Calculations on the (110) face of monoclinic Co-Ni-Sn compound CoNi2Sn4 (space group C2/m) (t_film = 7.6 Å) with DFT-LDA (remark: doubtful: it includes the strain energy of another functional's geometry) yield an E_surf of 1.41 J m⁻².
With r2SCAN meta-GGA, we obtain for the (11-20) face of rhombohedral Co-Ni-Cu compound Co4NiCu2 (space group R3m) (t_film = 4.9 Å) an E_surf of 2.32 J m⁻².
With HSE06 hybrid DFT, we obtain for the (110) face of tetragonal V-Mo-Rh compound V5Mo4Rh (space group P4/mmm) (t_film = 4.3 Å) (remark: doubtful: it includes the strain energy of another functional's geometry) an E_surf of 2.88 J m⁻².
With PET-OMat-S (machine-learned potential), we obtain for the (110) face of orthorhombic aluminum selenide (Al2Se3) (space group Imm2) (t_film = 14.5 Å) an E_surf of 0.34 J m⁻².
With r2SCAN meta-GGA, we obtain for the (110) face of tetragonal francium indium oxide (FrInO2) (space group I-42d) (t_film = 20.2 Å) an E_surf of 0.76 J m⁻².
With HSE06 hybrid DFT, we obtain for the (100) surface of Sr3Al2SnGe (space group Imm2) (4.3 Å film) (remark: doubtful: it includes the strain energy of another functional's geometry) an E_surf of 0.78 J m⁻².
With MS0, we obtain for the (010) face of monoclinic magnesium thallium chloride (MgTl2Cl4) (space group C2/m) (t_film = 9.5 Å) (remark: doubtful: it includes the strain energy of another functional's geometry) an E_surf of 0.17 J m⁻².
With HISS+SOC, we obtain for the (001) face of monoclinic yttrium niobium carbide (Y2Nb2C3) (space group C2/m) (t_film = 10.9 Å) (remark: doubtful: it includes the strain energy of another functional's geometry) an E_surf of 1.88 J m⁻².
With HSE06 hybrid DFT, we obtain for the (110) face of tetragonal Ag-In compound AgIn8 (space group I4/mmm) (t_film = 13.9 Å) (remark: doubtful: it includes the strain energy of another functional's geometry) an E_surf of 0.36 J m⁻².
With r2SCAN meta-GGA, we obtain for the (100) face of orthorhombic Ba-Sr-Pt compound Ba3Sr2Pt (space group Immm) (t_film = 8.8 Å) an E_surf of 0.45 J m⁻².
Calculations on the (001) face of orthorhombic Co-Ni compound Co4Ni (space group Immm) (t_film = 12.2 Å) with GGA-PBEsol yield an E_surf of 2.96 J m⁻².
With HSE06 hybrid DFT, we obtain for the (101) face of tetragonal As2 Sb1 Sn4 (space group I-42m) (t_film = 5.2 Å) (remark: doubtful: it includes the strain energy of another functional's geometry) an E_surf of 0.47 J m⁻².